r2SCAN+rVV10 gives an unsupported 5-cation-layer HfO₂ (101) slab cleaved from the tetragonal P42/nmc phase (indexed with a = 3.6 Å, b = 3.6 Å, c = 5.2 Å, 2 × (O → NH) per 45 Å² on each surface) (remark: not checked against measurements; it may have no barrier to the lower form; only metastable) a relative change in interlayer spacing from the bulk value for cation layers 1 and 2 (layer 1 at the surface, mean of the two faces) of -1.4 % and a relative change in interlayer spacing from the bulk value for cation layers 2 and 3 (layer 1 at the surface, mean of the two faces) of -0.2 %.
r2SCAN+rVV10 predicts that a free-standing (100) slab of monoclinic (P21/c) ZrO₂ with 6 cation layers (under +3% biaxial strain, clean surfaces) (remark: this method missed its lab check) has a relative change in interlayer spacing from the bulk value for cation layers 1 and 2 (layer 1 at the surface, mean of the two faces) of -2.3 %, a relative change in interlayer spacing from the bulk value for cation layers 2 and 3 (layer 1 at the surface, mean of the two faces) of 0.2 % and a relative change in interlayer spacing from the bulk value for cation layers 3 and 4 (layer 1 at the surface, mean of the two faces) of -0.2 %.
r2SCAN+rVV10 predicts that a free-standing (110) slab of monoclinic (P21/c) Hf₀.₅Zr₀.₅O₂ with 8 cation layers (alternating Hf and Zr planes, bare surfaces) (remark: this method missed its lab check) has a cation layer 1–2 spacing change vs. bulk (layer 1 on the higher-E_vac side) of -16.7 %, a cation layer 2–3 spacing change vs. bulk (layer 1 on the higher-E_vac side) of 7.4 %, a cation layer 3–4 spacing change vs. bulk (layer 1 on the higher-E_vac side) of -5.3 %, a cation layer 4–5 spacing change vs. bulk (layer 1 on the higher-E_vac side) of 3.0 %, a cation layer 5–6 spacing change vs. bulk (layer 1 on the higher-E_vac side) of -5.4 % and a cation layer 6–7 spacing change vs. bulk (layer 1 on the higher-E_vac side) of 7.3 %.